Within r2SCAN molecular dynamics, a primary S recoil in moly disulfide (MoS2) (2H polytype (3 Mo neighbours), 150-atom box at 0 K on the r2SCAN+rVV10 lattice, knock-on velocity parallel to [-1 0.04 0.96 0.42], 4° from head-on at a bonded neighbour, clearing the Mo atom 2.4 Å ahead by 0.2 Å, single 24.8 eV knock-on run) is found to have a distance of the primary knock-on atom (PKA) from its initial position at 39.93 fs of 0.76 Å, a distance of the primary knock-on atom (PKA) from its initial position at 58.81 fs of 1.73 Å, a distance of the primary knock-on atom (PKA) from its initial position at 87.36 fs of 2.69 Å, a distance of the primary knock-on atom (PKA) from its initial position at 132.12 fs of 3.15 Å, a distance of the primary knock-on atom (PKA) from its initial position at 196.41 fs of 4.51 Å and a distance of the primary knock-on atom (PKA) from its initial position at 298.23 fs of 4.75 Å. A primary N recoil in boron nitride (BN) (h-BN structure, bonded to 3 B, 192-atom cell, 0 K, r2SCAN+rVV10 lattice parameters, PKA direction [-0.1 -0.52 0.62 1] in four-index notation, 77° off-bond, 1.2 Å impact parameter on the B atom 3.0 Å ahead, individual trajectory, recoil energy 24.8 eV) was studied in r2SCAN molecular dynamics, where its distance of the primary knock-on atom (PKA) from its initial position at 25.64 fs equals 2.74 Å, its distance of the primary knock-on atom (PKA) from its initial position at 38.74 fs equals 2.82 Å, its distance of the primary knock-on atom (PKA) from its initial position at 58.81 fs equals 3.04 Å, its distance of the primary knock-on atom (PKA) from its initial position at 88.11 fs equals 2.80 Å and its distance of the primary knock-on atom (PKA) from its initial position at 130.6 fs equals 2.71 Å. Within r2SCAN molecular dynamics, a primary Sb recoil in diantimony tritelluride (Sb2Te3) (quintuple-layer tetradymite, 6 bonded Te, 140 atoms at 0 K with the r2SCAN+rVV10 lattice, PKA direction roughly 3° from [0001], 53° from pointing at a bonded neighbour, its line passing 2.2 Å from the Te atom 4.8 Å ahead, a single 4.38 eV recoil event) is found to have a distance of the primary knock-on atom (PKA) from its initial position at 8.04 fs of 0.21 Å, a distance of the primary knock-on atom (PKA) from its initial position at 11.76 fs of 0.31 Å, a distance of the primary knock-on atom (PKA) from its initial position at 16.13 fs of 0.42 Å, a distance of the primary knock-on atom (PKA) from its initial position at 25.19 fs of 0.64 Å, a distance of the primary knock-on atom (PKA) from its initial position at 35.01 fs of 0.86 Å and a distance of the primary knock-on atom (PKA) from its initial position at 52.52 fs of 1.18 Å. Within r2SCAN molecular dynamics, a primary P recoil in gallium monophosphide (GaP) (F-43m) (PKA bonded to 4 Ga, 144-atom supercell, T = 0 K, recoil about 3° off [111] and 68° from the direction to a bonded neighbor, impact parameter 2.0 Å with the Ga atom 4.0 Å ahead, single trajectory at a PKA energy of 11.9 eV) is found to have a distance of the primary knock-on atom (PKA) from its initial position at 3.93 fs of 0.34 Å, a distance of the primary knock-on atom (PKA) from its initial position at 5.27 fs of 0.45 Å, a distance of the primary knock-on atom (PKA) from its initial position at 8 fs of 0.67 Å, a distance of the primary knock-on atom (PKA) from its initial position at 12.29 fs of 1.01 Å, a distance of the primary knock-on atom (PKA) from its initial position at 18.35 fs of 1.45 Å and a distance of the primary knock-on atom (PKA) from its initial position at 26.82 fs of 2.00 Å. Within r2SCAN molecular dynamics, a primary As recoil in aluminium arsenide (AlAs) (F-43m) (single 17.2 eV recoil along [0.17 -1 0.01] in a 144-atom cell at 0 K, 4-fold Al coordination, launched 48° from the vector to a bonded neighbour, initial line of flight passing 1.6 Å from the Al atom 4.4 Å ahead) is found to have a distance of the primary knock-on atom (PKA) from its initial position at 61.28 fs of 3.08 Å, a distance of the primary knock-on atom (PKA) from its initial position at 93.47 fs of 3.89 Å, a distance of the primary knock-on atom (PKA) from its initial position at 137.3 fs of 4.34 Å, a distance of the primary knock-on atom (PKA) from its initial position at 200.6 fs of 5.23 Å, a distance of the primary knock-on atom (PKA) from its initial position at 302.87 fs of 5.99 Å and a distance of the primary knock-on atom (PKA) from its initial position at 453.83 fs of 5.05 Å. Within r2SCAN molecular dynamics, a primary Si recoil in silicon(IV) oxide (SiO2) (low-quartz structure, struck atom bound to 4 O, 0 K box of 180 atoms, launched with 35.7 eV of kinetic energy ca. 3° off the [11-20] direction and 56° off a direct hit on a bonded atom, Si lying 4.9 Å ahead at a lateral offset of 0.3 Å, one simulation) is found to have a distance of the primary knock-on atom (PKA) from its initial position at 415.09 fs of 1.26 Å. A primary Al recoil in aluminium antimonide (AlSb) (F-43m) (single 18.8 eV recoil along [-1 -0.72 0.65] in a 144-atom cell at 0 K, 4-fold Sb coordination, launched 11° from the vector to a bonded neighbour, initial line of flight passing 0.5 Å from the Sb atom 2.6 Å ahead) was studied in r2SCAN molecular dynamics, where its distance of the primary knock-on atom (PKA) from its initial position at 37.23 fs equals 1.08 Å, its distance of the primary knock-on atom (PKA) from its initial position at 53.48 fs equals 0.65 Å, its distance of the primary knock-on atom (PKA) from its initial position at 80.61 fs equals 0.80 Å, its distance of the primary knock-on atom (PKA) from its initial position at 119.95 fs equals 2.61 Å, its distance of the primary knock-on atom (PKA) from its initial position at 182.78 fs equals 4.95 Å and its distance of the primary knock-on atom (PKA) from its initial position at 273.4 fs equals 5.55 Å. A primary O recoil in indium gallium zinc oxide (InGaZnO4) (layered Ga/Zn-ordered phase, b < a < c, coordinated to 1 Ga + 3 In, 182 atoms, T = 0 K, direction about 3° from [100] at 62° to the closest bond, passing 0.9 Å from the In atom 3.9 Å along the path, one run at 14.3 eV recoil) was studied in r2SCAN molecular dynamics (remark: may be off, as a trajectory didn't conserve energy well), where its distance of the primary knock-on atom (PKA) from its initial position at 28.67 fs equals 2.75 Å, its distance of the primary knock-on atom (PKA) from its initial position at 41.55 fs equals 3.29 Å, its distance of the primary knock-on atom (PKA) from its initial position at 63 fs equals 3.87 Å, its distance of the primary knock-on atom (PKA) from its initial position at 95.78 fs equals 3.75 Å, its distance of the primary knock-on atom (PKA) from its initial position at 140.78 fs equals 3.83 Å and its distance of the primary knock-on atom (PKA) from its initial position at 208.27 fs equals 3.67 Å. Within r2SCAN molecular dynamics, a primary F recoil in aluminium trifluoride (AlF3) (α-AlF3, 2 Al neighbours, 176-atom supercell at 0 K, PKA direction [0.86 0.14 -1 0.32], 29° from the closest bond direction, impact parameter 0.9 Å with the Al atom 1.6 Å ahead, single trajectory at E_PKA = 29.7 eV) is found to have a distance of the primary knock-on atom (PKA) from its initial position at 3.24 fs of 0.55 Å, a distance of the primary knock-on atom (PKA) from its initial position at 4.55 fs of 0.75 Å, a distance of the primary knock-on atom (PKA) from its initial position at 5.93 fs of 0.94 Å, a distance of the primary knock-on atom (PKA) from its initial position at 9.13 fs of 1.27 Å, a distance of the primary knock-on atom (PKA) from its initial position at 14.03 fs of 1.66 Å and a distance of the primary knock-on atom (PKA) from its initial position at 20.87 fs of 2.14 Å.